Crystal	Symmetry	Case	Functional	Remark	Result
gas-phase dissociative electron attachment e⁻ + SnPhCl3 → SnCl3 + Ph⁻	-	-	ωB97M-V//ωB97X-D3(BJ)	not checked against measurements	thermochemical threshold energy at 0 K 2.17 eV
gas-phase ligand exchange MoCp2Cl2 + AlH3 → MoHCp2Cl + AlH2Cl	-	-	ωB97X-D3(BJ)	-	Al-Cl distance (new bond in the second product) 2.10 Å; Al-Cl Mayer bond order (new bond in the second product) 1.18; Hirshfeld charge on the Al in the second product 0.52 e
Al3Nb	I4/mmm	Ni on Nb's site, D022 structure	DFT (r2SCAN)	-	relaxation volume (256-site supercell) -5.8 Å³; distance from the defect atom to the nearest Al atom 2.62 Å; Bader charge of the Ni defect atom -1.06 e
SiH3(NEt2) adsorbed on hydroxylated anatase TiO2(001), with 4.7 terminal OH per nm²	-	coverage 0.78 per nm², intact	HSE06-D3//r2SCAN+rVV10	not checked against measurements; the real surface's reconstruction is left out; at best metastable, as a reacted form is lower in r2SCAN+rVV10	adsorption energy (negative if bound) -0.95 eV
interstitial Cl in amorphous InGaZnO4	-	at a site where it rests at charge -1 as a chloride ion, with Cl bonded to In at 2.57 Å, In at 2.71 Å, In at 2.99 Å, Fermi level at the conduction band minimum, against ½Cl2	hybrid DFT (HSE06)	a learned potential made the glass; not checked against measurements; one site in one model	formation energy (charge -1) -1.04 eV
NH3 adlayer on the Co/Si-terminated CoSi2(110) surface	-	1.21 nm² cell	optB88-vdW//rev-vdW-DF2	not checked against measurements	mean adsorption energy per adsorbate (negative if bound) (0.8 per nm²) -1.05 eV; mean adsorption energy per adsorbate (negative if bound) (3.3 per nm²) -0.85 eV; mean adsorption energy per adsorbate (negative if bound) (4.9 per nm²) -0.69 eV
monoclinic HfO2	P21/c	In on Hf's site next to a vacancy of O, on the O site with 3 Hf neighbours at a mean 2.08 Å, net spin 0 μB at charge -1 and 1 μB at charge -2	hybrid DFT (HSE06)	from an extrapolated curve; such values missed their lab check	relaxation energy (charge -2, from the geometry of charge -1) 0.79 eV; Huang Rhys factor (charge -2, from the geometry of charge -1) 21
reaction Ti(Cp)* → Ti* + (Cp)* on Si-terminated C49-TiSi2(021) (axes a < c < b)	-	-	r2SCAN+rVV10//rev-vdW-DF2	the same calculation in rev-vdW-DF2 missed its lab check; no saddle, and the path may rise further	energy of the proposed path's top above the adsorbed reactant 2.47 eV
reaction CH3C(CH2)C(CH3)CHO* + O* → CH3C(CH)C(CH3)CHO* + OH* on the Ru(10-15) surface	-	-	r2SCAN+rVV10//rev-vdW-DF2	the same calculation in rev-vdW-DF2 missed its lab check	activation barrier from the separately adsorbed reactants 2.01 eV
amorphous phase of In-Ga-Zn-O with 4:1:1 cation stoichiometry	-	Ga atom (bonded to 5 O; 3.84 Å from the defect) at an O vacancy holding two H (charge 0; as two H on metals; the missing O was bonded to 2 In, 1 Ga and 1 Zn; nearest metals Ga at 2.0 Å, In at 2.4 Å, Zn at 2.4 Å, In at 2.5 Å and In at 3.2 Å)	HSE06 on r2SCAN geometries	such values missed their lab check; a learned potential made the glass	quadrupole coupling C_Q of ⁷¹Ga -17.0 MHz
gallium zinc oxide (amorphous, 2 Ga per 1 Zn)	-	Ga atom (bonded to 4 O; 3.14 Å from the defect) at an O vacancy holding two H (charge +2; as one H on metal and a hydroxyl; the missing O was bonded to 3 Ga; nearest metals Ga at 1.6 Å, Ga at 2.0 Å, Ga at 2.7 Å, Ga at 3.4 Å and Ga at 3.4 Å)	DFT (r2SCAN)	such values missed their lab check; a learned potential made the glass; includes a lasting rearrangement of the glass	quadrupole coupling C_Q of ⁷¹Ga 15.0 MHz; field-gradient asymmetry η 0.61
dissociation of adsorbed SiHCl into SiH* and Cl* on Si-terminated t-WSi2(112) (tetragonal)	-	-	RPBE//rev-vdW-DF2	not checked against measurements	reaction energy (each species adsorbed separately) -0.35 eV
rutile TiO2	-	(111) film clamped to the lattice of WO2, space group C2/c, the ideal rutile cell's axes a ≤ b	DFT-PBEsol	the same calculation in r2SCAN+rVV10 missed its lab check; r2SCAN+rVV10 missed a lab check of how strain shifts anatase's soft mode; undoped rutile TiO2 comes out much too soft	soft-mode frequency along a 128 cm-1; soft-mode frequency along b 128 cm-1; soft-mode frequency along c 94 cm-1; soft-mode share of the ionic permittivity along a 0.12; soft-mode share of the ionic permittivity along b 0.12; soft-mode share of the ionic permittivity along c 0.29
bare (010) surface of NiSi (space group Pnma, b < a and b < c)	-	Cl atom (bonded to Si of the surface; one of 2 alike) of reacted TaCl5 (split into Cl3Ta (on Ni and Si) and 2 × Cl (on Si)), coverage 0.89 per nm²	PBEsol ΔSCF on r2SCAN+rVV10 geometries	not checked against measurements; the thin slab distorts; the surface is metastable, as it has a lower form; other products may be lower	core-level Cl 2p3/2 binding-energy shift (relative to Cl bonded to Ta in gaseous TaCl5, the mean over its unlike such atoms, after adding the adsorbate-free surface's work function) -2.60 eV
single-layer Ga2S3 with an α-In2Se3-type structure	-	at +1% biaxial strain, relaxed from a polar start, fourfold metal below and sixfold above	PBEsol with spin-orbit coupling	not checked against measurements	calculated band gap 1.66 eV
the gas-phase dissociative electron attachment e⁻ + Si(O)MeF → SiMeF + O⁻	-	-	r2SCAN-D4//ωB97X-D3(BJ)	not checked against measurements	thermochemical threshold energy at 0 K 4.90 eV